First-principles data

* surface reaction C₂H₄(ads) + O(ads) → CH₂CH(ads) + OH(ads) on Ru(101̄1): optB88-vdW//rev-vdW-DF2 (remark: the same calculation in rev-vdW-DF2 missed its lab check) activation barrier from the separately adsorbed reactants 1.18 eV
* Mo(acac)3(ad) + O(ad) → Mo(CH₃C(O)CC(CH₃)O)(acac)2(ad) + OH(ad) at the molybdenum (110) surface, acac: acetylacetonate: RPBE//rev-vdW-DF2 (remark: the barrier may be too low, as DFT didn't follow the whole path) activation barrier from the separately adsorbed reactants 1.80 eV